Computed values

## gas-phase reaction Zr(allyl)Cl3 → ZrCl3 + allyl
a collision-limit estimate on ωB97M(2)//PBE0-D3(BJ) results
remark: not checked against measurements
log10 of an upper bound on the high-pressure rate constant in s⁻¹ at 200 °C: -10.9
log10 of an upper bound on the high-pressure rate constant in s⁻¹ at 300 °C: -5.8
log10 of an upper bound on the high-pressure rate constant in s⁻¹ at 400 °C: -2.2

## gas-phase reaction TaCl4(NSi2H6) → TaCl4 + NSi2H6, NSi2H6: disilylamido
a collision-limit estimate on ωB97M(2)//PBE0-D3(BJ) results
remark: not checked against measurements
log10 of an upper bound on the high-pressure rate constant in s⁻¹ at 200 °C: -22.1
log10 of an upper bound on the high-pressure rate constant in s⁻¹ at 300 °C: -14.7
log10 of an upper bound on the high-pressure rate constant in s⁻¹ at 400 °C: -9.6

## gas-phase reaction Ir(dmamp)3 → Ir(dmamp)2 + dmamp, dmamp: 1-dimethylamino-2-methyl-2-propoxo
a collision-limit estimate on ωB97M(2)//PBE0-D3(BJ) results
remark: not checked against measurements; the functionals disagree widely
log10 of an upper bound on the high-pressure rate constant in s⁻¹ at 200 °C: -2.4
log10 of an upper bound on the high-pressure rate constant in s⁻¹ at 300 °C: 2.0
log10 of an upper bound on the high-pressure rate constant in s⁻¹ at 400 °C: 5.0

## gas-phase reaction SiF3(NHMe) → SiF3 + NHMe
a collision-limit estimate on CCSD(T)//PBE0-D3(BJ) results
remark: not checked against measurements
log10 of an upper bound on the high-pressure rate constant in s⁻¹ at 200 °C: -33.2
log10 of an upper bound on the high-pressure rate constant in s⁻¹ at 300 °C: -24.1
log10 of an upper bound on the high-pressure rate constant in s⁻¹ at 400 °C: -17.8

## the gas-phase reaction ZnMe(OtBu) → ZnMe + OtBu
a collision-limit estimate on CCSD(T)//PBE0-D3(BJ) results
remark: not checked against measurements
log10 of an upper bound on the high-pressure rate constant in s⁻¹ at 200 °C: -25.7
log10 of an upper bound on the high-pressure rate constant in s⁻¹ at 300 °C: -18.0
log10 of an upper bound on the high-pressure rate constant in s⁻¹ at 400 °C: -12.6

## gas-phase reaction SrH2 → SrH + H
a collision-limit estimate on ωB97M(2)//PBE0-D3(BJ) results
remark: not checked against measurements
log10 of an upper bound on the high-pressure rate constant in s⁻¹ at 200 °C: -9.6
log10 of an upper bound on the high-pressure rate constant in s⁻¹ at 300 °C: -5.2
log10 of an upper bound on the high-pressure rate constant in s⁻¹ at 400 °C: -2.1

## gas-phase reaction GaH3(AsH3) → GaH3 + AsH3
a collision-limit estimate on PBE0-D3(BJ) results
remark: not checked against measurements
log10 of an upper bound on the high-pressure rate constant in s⁻¹ at 200 °C: 11.2
log10 of an upper bound on the high-pressure rate constant in s⁻¹ at 300 °C: 12.0
log10 of an upper bound on the high-pressure rate constant in s⁻¹ at 400 °C: 12.5

## the gas-phase reaction BH3(CO) → BH3 + CO
a collision-limit estimate on ωB97M-V//PBE0-D3(BJ) results
remark: not checked against measurements
log10 of an upper bound on the high-pressure rate constant in s⁻¹ at 200 °C: 5.3
log10 of an upper bound on the high-pressure rate constant in s⁻¹ at 300 °C: 7.3
log10 of an upper bound on the high-pressure rate constant in s⁻¹ at 400 °C: 8.8

## gas-phase reaction LiCl → Li + Cl
a collision-limit estimate on r2SCAN-D4//PBE0-D3(BJ) results
remark: not checked against measurements
log10 of an upper bound on the high-pressure rate constant in s⁻¹ at 200 °C: -35.9
log10 of an upper bound on the high-pressure rate constant in s⁻¹ at 300 °C: -27.0
log10 of an upper bound on the high-pressure rate constant in s⁻¹ at 400 °C: -20.8

## gas-phase reaction GaMe2(NiPr2) → GaMe2 + NiPr2
a collision-limit estimate on PBE0-D3(BJ) results
remark: not checked against measurements
log10 of an upper bound on the high-pressure rate constant in s⁻¹ at 200 °C: -14.3
log10 of an upper bound on the high-pressure rate constant in s⁻¹ at 300 °C: -8.3
log10 of an upper bound on the high-pressure rate constant in s⁻¹ at 400 °C: -4.2

## gas-phase reaction PH2Br → PH2 + Br
a collision-limit estimate on ωB97M(2)//PBE0-D3(BJ) results
remark: not checked against measurements
log10 of an upper bound on the high-pressure rate constant in s⁻¹ at 200 °C: -13.6
log10 of an upper bound on the high-pressure rate constant in s⁻¹ at 300 °C: -8.4
log10 of an upper bound on the high-pressure rate constant in s⁻¹ at 400 °C: -4.8

## the gas-phase reaction V(NtBu)(OiPr)3 → V(NtBu)(OiPr)2 + OiPr
a collision-limit estimate on ωB97M(2)//PBE0-D3(BJ) results
remark: not checked against measurements
log10 of an upper bound on the high-pressure rate constant in s⁻¹ at 200 °C: -22.2
log10 of an upper bound on the high-pressure rate constant in s⁻¹ at 300 °C: -14.6
log10 of an upper bound on the high-pressure rate constant in s⁻¹ at 400 °C: -9.3

## gas-phase reaction Zr(NMe2)2(OiPr)2 → Zr(NMe2)2(OiPr) + OiPr
a collision-limit estimate on r2SCAN-D4//PBE0-D3(BJ) results
remark: not checked against measurements
log10 of an upper bound on the high-pressure rate constant in s⁻¹ at 200 °C: -31.2
log10 of an upper bound on the high-pressure rate constant in s⁻¹ at 300 °C: -22.3
log10 of an upper bound on the high-pressure rate constant in s⁻¹ at 400 °C: -16.0

## gas-phase reaction [Lu(OiPr)3]2 → 2 Lu(OiPr)3
a collision-limit estimate on ωB97M-V//PBE0-D3(BJ) results
remark: not checked against measurements
log10 of an upper bound on the high-pressure rate constant in s⁻¹ at 200 °C: -10.9
log10 of an upper bound on the high-pressure rate constant in s⁻¹ at 300 °C: -4.8
log10 of an upper bound on the high-pressure rate constant in s⁻¹ at 400 °C: -0.5

## the gas-phase reaction Ru(acac)2(cod) → Ru(acac)2 + cod, acac: acetylacetonato, cod: 1,5-cyclooctadiene
a collision-limit estimate on ωB97M(2)//PBE0-D3(BJ) results
remark: not checked against measurements; far from the other functionals
log10 of an upper bound on the high-pressure rate constant in s⁻¹ at 200 °C: -8.2
log10 of an upper bound on the high-pressure rate constant in s⁻¹ at 300 °C: -2.9
log10 of an upper bound on the high-pressure rate constant in s⁻¹ at 400 °C: 0.8

## the gas-phase reaction Mg(SiH3)2 → Mg(SiH3) + SiH3
a collision-limit estimate on PBE0-D3(BJ) results
remark: not checked against measurements
log10 of an upper bound on the high-pressure rate constant in s⁻¹ at 200 °C: -8.6
log10 of an upper bound on the high-pressure rate constant in s⁻¹ at 300 °C: -4.1
log10 of an upper bound on the high-pressure rate constant in s⁻¹ at 400 °C: -0.9

## the gas-phase reaction Se(vinyl)2 → Se(vinyl) + vinyl
a collision-limit estimate on PBE0-D3(BJ) results
remark: not checked against measurements
log10 of an upper bound on the high-pressure rate constant in s⁻¹ at 200 °C: -13.8
log10 of an upper bound on the high-pressure rate constant in s⁻¹ at 300 °C: -8.1
log10 of an upper bound on the high-pressure rate constant in s⁻¹ at 400 °C: -4.1

## gas-phase reaction NiBr2 → NiBr + Br
a collision-limit estimate on r2SCAN-D4//PBE0-D3(BJ) results
remark: not checked against measurements
log10 of an upper bound on the high-pressure rate constant in s⁻¹ at 200 °C: -22.6
log10 of an upper bound on the high-pressure rate constant in s⁻¹ at 300 °C: -15.8
log10 of an upper bound on the high-pressure rate constant in s⁻¹ at 400 °C: -11.0

## the gas-phase reaction InMe2Et → InMe2 + Et
a collision-limit estimate on r2SCAN-D4//PBE0-D3(BJ) results
remark: not checked against measurements
log10 of an upper bound on the high-pressure rate constant in s⁻¹ at 200 °C: -4.8
log10 of an upper bound on the high-pressure rate constant in s⁻¹ at 300 °C: -0.6
log10 of an upper bound on the high-pressure rate constant in s⁻¹ at 400 °C: 2.3

## the gas-phase reaction GeH → Ge + H
a collision-limit estimate on PBE0-D3(BJ) results
remark: not checked against measurements
log10 of an upper bound on the high-pressure rate constant in s⁻¹ at 200 °C: -14.4
log10 of an upper bound on the high-pressure rate constant in s⁻¹ at 300 °C: -9.3
log10 of an upper bound on the high-pressure rate constant in s⁻¹ at 400 °C: -5.7

## gas-phase reaction SCl2 → SCl + Cl
a collision-limit estimate on ωB97M-V//PBE0-D3(BJ) results
remark: not checked against measurements
log10 of an upper bound on the high-pressure rate constant in s⁻¹ at 200 °C: -12.2
log10 of an upper bound on the high-pressure rate constant in s⁻¹ at 300 °C: -7.3
log10 of an upper bound on the high-pressure rate constant in s⁻¹ at 400 °C: -3.8

## the gas-phase reaction TiF4(NH3) → TiF4 + NH3
a collision-limit estimate on PBE0-D3(BJ) results
remark: not checked against measurements
log10 of an upper bound on the high-pressure rate constant in s⁻¹ at 200 °C: 8.9
log10 of an upper bound on the high-pressure rate constant in s⁻¹ at 300 °C: 10.2
log10 of an upper bound on the high-pressure rate constant in s⁻¹ at 400 °C: 11.2

## gas-phase reaction [Hf(OiPr)4]2 → 2 Hf(OiPr)4
a collision-limit estimate on PBE0-D3(BJ) results
remark: not checked against measurements
log10 of an upper bound on the high-pressure rate constant in s⁻¹ at 200 °C: 8.6
log10 of an upper bound on the high-pressure rate constant in s⁻¹ at 300 °C: 11.4

## gas-phase reaction CrBr2 → CrBr + Br
a collision-limit estimate on r2SCAN-D4//PBE0-D3(BJ) results
remark: not checked against measurements
log10 of an upper bound on the high-pressure rate constant in s⁻¹ at 200 °C: -18.8
log10 of an upper bound on the high-pressure rate constant in s⁻¹ at 300 °C: -12.8
log10 of an upper bound on the high-pressure rate constant in s⁻¹ at 400 °C: -8.6

## gas-phase reaction MoCpEt(CO)3 → MoCp(CO)3 + Et
a collision-limit estimate on CCSD(T)//PBE0-D3(BJ) results
remark: not checked against measurements
log10 of an upper bound on the high-pressure rate constant in s⁻¹ at 200 °C: 0.0
log10 of an upper bound on the high-pressure rate constant in s⁻¹ at 300 °C: 3.5
log10 of an upper bound on the high-pressure rate constant in s⁻¹ at 400 °C: 6.0

## gas-phase reaction Si(NEtMe)(OMe)3 → Si(NEtMe)(OMe)2 + OMe
a collision-limit estimate on CCSD(T)//PBE0-D3(BJ) results
remark: not checked against measurements
log10 of an upper bound on the high-pressure rate constant in s⁻¹ at 200 °C: -37.6
log10 of an upper bound on the high-pressure rate constant in s⁻¹ at 300 °C: -27.7
log10 of an upper bound on the high-pressure rate constant in s⁻¹ at 400 °C: -20.7

## gas-phase reaction Ta(NtBu)(NH2)3 → Ta(NtBu)(NH2)2 + NH2
a collision-limit estimate on CCSD(T)//PBE0-D3(BJ) results
remark: not checked against measurements
log10 of an upper bound on the high-pressure rate constant in s⁻¹ at 200 °C: -27.7
log10 of an upper bound on the high-pressure rate constant in s⁻¹ at 300 °C: -19.7
log10 of an upper bound on the high-pressure rate constant in s⁻¹ at 400 °C: -14.0

## gas-phase reaction [V(OEt)4]2 → 2 V(OEt)4
a collision-limit estimate on PBE0-D3(BJ) results
remark: not checked against measurements; a ground state's spin is unsure
log10 of an upper bound on the high-pressure rate constant in s⁻¹ at 200 °C: 10.7
log10 of an upper bound on the high-pressure rate constant in s⁻¹ at 300 °C: 12.6

## the gas-phase reaction MoF5(OMe) → MoF5 + OMe
a collision-limit estimate on PBE0-D3(BJ) results
remark: not checked against measurements
log10 of an upper bound on the high-pressure rate constant in s⁻¹ at 200 °C: -8.1
log10 of an upper bound on the high-pressure rate constant in s⁻¹ at 300 °C: -3.4
log10 of an upper bound on the high-pressure rate constant in s⁻¹ at 400 °C: 0.0

## gas-phase reaction RhCp(CO)(PMe3) → RhCp(PMe3) + CO
a collision-limit estimate on ωB97M(2)//PBE0-D3(BJ) results
remark: not checked against measurements; a ground state's spin is unsure
log10 of an upper bound on the high-pressure rate constant in s⁻¹ at 200 °C: -10.9
log10 of an upper bound on the high-pressure rate constant in s⁻¹ at 300 °C: -5.7
log10 of an upper bound on the high-pressure rate constant in s⁻¹ at 400 °C: -2.1

## gas-phase reaction CCl4 → CCl3 + Cl
a collision-limit estimate on CCSD(T)//PBE0-D3(BJ) results
remark: not checked against measurements
log10 of an upper bound on the high-pressure rate constant in s⁻¹ at 200 °C: -13.0
log10 of an upper bound on the high-pressure rate constant in s⁻¹ at 300 °C: -7.6
log10 of an upper bound on the high-pressure rate constant in s⁻¹ at 400 °C: -3.8

## the gas-phase reaction Si(NMe2)3(OiPr) → Si(NMe2)3 + OiPr
a collision-limit estimate on PBE0-D3(BJ) results
remark: not checked against measurements
log10 of an upper bound on the high-pressure rate constant in s⁻¹ at 200 °C: -32.4
log10 of an upper bound on the high-pressure rate constant in s⁻¹ at 300 °C: -23.0
log10 of an upper bound on the high-pressure rate constant in s⁻¹ at 400 °C: -16.5